DFT results

Compound	Symmetry	System	Theory	Remark	Result	experiment
BaFe2PbO6	No. 123	under biaxial strain of -0.8% in the (001) plane	RPBE	doubtful	D(E) averaged from about 0.2 eV below to about 0.2 eV above EF 0.231 states/eV per atom; spin polarisation of the electronic states near the Fermi level -13.17 %	-
VTiSi4	Amm2	-	PET-OMat-S (machine-learned potential)	-	bulk modulus 142 GPa	-
anti-CdI2-type W2C	-	-	PET-OMAD-S (machine-learned potential)	-	bulk modulus 310 GPa	-
HfMoN2	P-6m2	-	r2SCAN+SOC	-	D(E) averaged from about 0.2 eV below to about 0.2 eV above EF 0.582 states/eV per atom; mean Fermi speed 2.721 10⁵ m/s	-
Fe2CoPd	No. 38	in the unit cell of Fe2CoNi	GGA-PBE	-	magnetization M 1.79 Bohr magnetons per atom	-
wurtzite AlSb	P63mc	+0.8% biaxial strain in the (0001) plane	GGA-PBEsol	doubtful	average high-frequency dielectric constant 11.84; directionally averaged long-wavelength refractive index 3.441	unstrained AlSb (F-43m): electronic permittivity 10.2 (optical dielectric constant), refractive index 3.4 (approximate)
In2GaSb3	No. 44	-	GGA-PBEsol	-	formation enthalpy -0.08 eV per atom	-
Hf2Zr2WC5	No. 166	(0001) biaxial strain, ε∥ = +1%, ε⊥ = 0	GGA-PBE	-	D(E) averaged from about 0.2 eV below to about 0.2 eV above EF 0.228 states/eV per atom	-
Mo6SnS8	No. 148	under biaxial strain of +1.6% in the (10-10) plane	GFN1-xTB (tight binding)	-	D(E) averaged from about 0.4 eV below to about 0.4 eV above EF 0.599 states/eV per atom; energy relative to the unstrained structure 4.620 meV per atom; mean in-plane normal stress in the tension-positive convention 2.497 GPa	-
TiS2	No. 164	-	LDA	-	D(E) averaged from about 0.2 eV below to about 0.2 eV above EF 0.209 states/eV per atom; mean Fermi speed 3.526 10⁵ m/s; G_VRH 41.79 GPa; aggregate Young's modulus Y (VRH) 100.6 GPa; C11 160.2 GPa; C12 32.96 GPa	-
MgAl2	Fd-3m	+0.75% biaxial strain in the (001) plane	GGA-PBEsol	-	lowest zone-center optical phonon frequency (negative if imaginary) 110.8 cm^-1	-
NiCu	Pm-3m	-	WC	-	formation enthalpy 0.09 eV per atom	-
GaSc2B3Sb6	P3m1	-	PET-MAD-S 1.6 (machine-learned potential)	-	lowest zone-center optical phonon frequency (negative if imaginary) -28.21 cm^-1	-
marcasite-type FeP2	-	-	GW (G₀W₀@PBE)	-	calculated direct gap Eg,dir 0.986 eV	-
NaCu2	Fd-3m	on the lattice of NaAg2	MACE-MPA-0 (machine-learned potential)	-	longitudinal sound velocity vl (polycrystalline) 2.580 km/s; speed of sound (shear waves, polycrystal) 1.740 km/s; Debye temperature from elastic constants 201.7 K	-
W3Ge2Si4	No. 42	uniaxial strain ε = +1.2% along [010]	GGA-PBEsol	-	D(E) averaged from about 0.2 eV below to about 0.2 eV above EF 0.121 states/eV per atom; energy relative to the unstrained structure 2.733 meV per atom; uniaxial stress (+ tensile, − compressive) 5.206 GPa	-
LiMnCu2F7	P-1	-	PBE+U	-	largest local spin magnetic moment μ_spin 4.650 μB	-
TaVO5	No. 6	P = 10 GPa	GGA-PBE	-	unit-cell parameter a 3.722 angstrom; b 3.567 angstrom; length of lattice vector c 6.123 angstrom; D_calc 6.383 g cm⁻³; average distance from each atom to its closest neighbor 1.822 angstrom; shortest V nearest-neighbour distance 1.680 angstrom	-
KInCu2O4	No. 38	-	PBE+D3	-	formation enthalpy -0.82 eV per atom	-
Sn3Si5C4Ge4	No. 156	P = 10 GPa	LDA	-	D(E) averaged from about 0.4 eV below to about 0.4 eV above EF 0.210 states/eV per atom	-
HfTiC	No. 160	-	PET-MAD-S 1.6 (machine-learned potential)	-	C11 283.9 GPa; C12 64.20 GPa; C13 53.56 GPa; C33 249.4 GPa; C44 4.56 GPa	-
Ga2AlP2As	No. 44	-	GFN1-xTB (tight binding)	-	lowest zone-center optical phonon frequency (negative if imaginary) 78.98 cm^-1	-
CoPdGe	No. 129	-	GGA-PBEsol	-	D(E) averaged from about 0.2 eV below to about 0.2 eV above EF 0.975 states/eV per atom; spin polarisation of the electronic states near the Fermi level -56.56 %; largest local spin magnetic moment μ_spin 0.493 μB	-
Ag2InVO5	No. 99	-	GGA-PBE	doubtful	D(E) averaged from about 0.2 eV below to about 0.2 eV above EF 0.207 states/eV per atom	-